Relaxed structures from a DFT study of the reaction IrCl(CO)3* + H* → Ir(CO)3* + HCl* on Si-terminated IrSi(011) (axes b < a < c) precovered with 10.2 H per nm²

They can include metastable forms and reference structures, such as a clean host or a free molecule. Learned potentials proposed many of the starting structures, and made any amorphous part.

A slab (H16Ir48Si48), relaxed in rev-vdW-DF2 with the first 48 atoms held:
112
Lattice="13.176 0 0 -5.5698 11.9409 0 0 0 25" pbc="T T F"
Si 6.923 2.416 6
Si -0.296 2.818 6
Si 2.237 5.401 6
Si 8.194 5.803 6
Si -2.449 8.386 6
Si 3.507 8.788 6
Si 6.04 11.371 6
Si -1.179 11.774 6
Ir 0.398 0.6 6.788
Ir 4.62 2.107 6.788
Ir 8.888 3.585 6.788
Ir -0.066 5.092 6.788
Ir 4.201 6.571 6.788
Ir 8.423 8.078 6.788
Ir -0.485 9.556 6.788
Ir 3.737 11.063 6.788
Ir 6.696 0.194 7.05
Ir 10.963 1.672 7.05
Ir 2.009 3.179 7.05
Ir 6.277 4.657 7.05
Ir -2.677 6.164 7.05
Ir 1.59 7.643 7.05
Ir 5.812 9.15 7.05
Ir -3.096 10.628 7.05
Si 2.703 0.961 7.837
Si 8.66 1.364 7.837
Si 11.193 3.947 7.837
Si 3.973 4.349 7.837
Si 6.506 6.932 7.837
Si -0.713 7.334 7.837
Si 1.82 9.917 7.837
Si 7.777 10.319 7.837
Si 12.434 0.724 8.916
Si 5.215 1.126 8.916
Si 7.747 3.709 8.916
Si 0.528 4.111 8.916
Si 3.061 6.694 8.916
Si 9.018 7.096 8.916
Si -1.625 9.68 8.916
Si 4.331 10.082 8.916
Ir 10.131 0.415 9.704
Ir 1.222 1.894 9.704
Ir 5.444 3.401 9.704
Ir 9.712 4.879 9.704
Ir 0.758 6.386 9.704
Ir 5.025 7.864 9.704
Ir -3.929 9.371 9.704
Ir 0.339 10.849 9.704
Ir 7.506 1.482 9.934
Ir 2.811 4.448 9.904
Ir 2.423 8.911 9.914
Ir 6.611 10.432 9.898
Ir -2.283 11.887 9.902
Ir -1.366 2.987 9.973
Ir 7.11 5.955 9.983
Ir -1.862 7.475 9.975
Si 7.303 8.257 10.643
Si 0.153 8.621 10.628
Si 2.617 11.206 10.634
Si 3.51 2.24 10.651
Si 9.508 2.615 10.67
Si -1.187 5.276 10.669
Si 4.802 5.604 10.667
Si -4.572 11.588 10.653
Si 8.494 4.909 11.835
Si 1.301 5.298 11.841
Si -0.872 10.862 11.839
Si 5.147 11.285 11.827
Si 0.034 1.907 11.877
Si 5.98 2.35 11.875
Si 3.847 7.888 11.865
Si -3.428 8.26 11.865
Ir 6.648 0.114 12.522
Ir 10.885 1.625 12.506
Ir 2.013 3.1 12.501
Ir 1.544 7.591 12.494
Ir 5.798 9.09 12.503
Ir -3.169 10.568 12.493
Ir 4.035 1.142 12.62
Ir 6.221 4.59 12.594
Ir 3.59 5.63 12.63
Ir -2.698 6.058 12.617
Ir -1.158 8.558 12.623
Ir 3.157 10.123 12.621
Ir 7.398 11.618 12.631
Ir 8.28 2.643 12.677
Ir -0.648 4.069 12.687
Ir 7.794 7.05 12.66
Si 10.226 3.787 13.349
Si 9.011 0.407 13.353
Si 1.753 0.834 13.533
Si 4.277 3.403 13.549
Si -0.406 6.446 13.549
Si 8.05 9.424 13.519
Si 0.886 9.778 13.498
Si 5.523 6.8 13.572
H 6.375 0.325 14.088
H 1.881 3.282 14.084
H 1.871 7.49 14.059
H 5.572 9.303 14.075
H -2.923 10.526 14.072
H -0.287 4.251 14.242
H 6.518 4.47 14.159
H -2.835 6.293 14.196
H 8.079 7.181 14.238
H -1.183 8.881 14.202
H 1.685 0.899 15.028
H 4.331 3.34 15.046
H -0.229 6.383 15.028
H 8.159 9.375 15.009
H 0.797 9.836 14.988
H 5.368 6.946 15.053
